Calculated properties

S substituting for N (4-fold site) in AlB2N3 in Imm2 (1 in 15) was studied in SevenNet-0 (machine-learned potential), where its ΔE$_{sub}$ equals 3.51 eV.
The (110) facet of silicon(IV) oxide (SiO$_{2}$) in C222$_{1}$ (thickness t = 8.8 Å) was studied in GGA-PBEsol (remark: doubtful: it includes the strain energy of another functional's geometry), where its surface energy γ equals 1.56 J m⁻². Experiment gives SiO2 (phase not stated) a mean surface energy of 0.287 J/m².
The (111) facet of nickel disilicide (NiSi$_{2}$) in Fm-3m (thickness t = 18.7 Å) was studied in GGA-PBEsol, where its surface energy γ equals 1.24 J m⁻².
PtNi$_{2}$ in Immm was studied in GGA-PBEsol, where its electronic DOS in a window of about ±0.4 eV centered on the Fermi energy equals 1.416 states/eV per atom, its spin polarization near the Fermi level equals -53.85 % and its maximum local spin moment equals 0.759 Bohr magnetons.
TaPbS$_{2}$ in P6$_{3}$/mmc was studied in r²SCAN, where its unit-cell parameter a equals 3.366 Å and its length of lattice vector c equals 17.91 Å. Measurements on it find a = 3.3 Å (hexagonal).
Within LDA, a neutral tellurium-on-selenium antisite defect (next to 3 Mo) in TaMoSe$_{2}$Te$_{2}$ in P3m1 (24-atom simulation cell) is found to have an electronic DOS in a window of about ±0.4 eV centered on the Fermi energy of 0.475 states/eV per atom.
A 2D sheet of NbSSe was studied in RPBE, where its electronic DOS in a window of about ±0.4 eV centered on the Fermi energy equals 0.565 states/eV per atom.
Within LDA, a 2D sheet of MoSeTe in Pm (1 ML) is found to have an energy of cleavage of 0.35 J m⁻².
Within PBE+D3(BJ), a 2D sheet of ordered W$_{0.5}$Mo$_{0.5}$Se$_{2}$ in Cm (1 ML) is found to have an average nearest-neighbor distance ⟨d$_{NN}$⟩ of 2.532 Å, a distance between the outermost atomic planes of 3.362 Å, a unit-cell parameter a of 3.282 Å and a b of 5.687 Å.
A neutral lithium vacancy (11-fold site) in Li$_{2}$Si in R-3m (24-atom simulation cell, Si-rich chemical potentials) was studied in GGA-PBE (remark: doubtful: it includes the strain energy of another functional's geometry), where its E$_{form}$ equals 0.80 eV.
Within mBJ, substitutional indium on the lead site (5-fold site) in lanarkite (Pb$_{2}$SO$_{5}$) (12.5% In-doped) (remark: doubtful) is found to have a calculated widest band gap in the vicinity of the Fermi level of 2.945 eV.
the (110) zinc-blende Sn$_{0.5}$Ge$_{0.5}$ surface (H-terminated 4.3 Å slab) was studied in GGA-PBEsol, where its calculated band gap E$_{g}$ equals 1.50 eV.
Cu$_{3}$MgCd$_{2}$P$_{4}$ in P-42m was studied in SevenNet-0 (machine-learned potential), where its modulus of rigidity (Hill average) equals 19.54 GPa, its Young's modulus E in the Hill approximation equals 54.20 GPa and its maximum phonon frequency at Γ (simulation cell) equals 332.6 cm-1.
Within AM05, a neutral arsenic vacancy (site 1 of 2) in ordered AlP$_{0.25}$Sb$_{0.25}$As$_{0.5}$ in I-4 (32-atom simulation cell) (remark: doubtful) is found to have a total magnetic moment per cell of 0.333 Bohr magnetons and a maximum local spin moment of 0.084 Bohr magnetons.
Within MACE-MPA-0 (machine-learned potential), Ga$_{2}$B$_{4}$GeP$_{5}$ in Cm (small pair separation) is found to have a pair interaction energy (negative = attractive) of 0.247 eV.
Within GGA-PBE, a (0001) slab of aluminium nitride (AlN) (thickness ≈ 15 Å, In substituted for the outermost Al) is found to have a calculated band gap E$_{g}$ of 0.35 eV.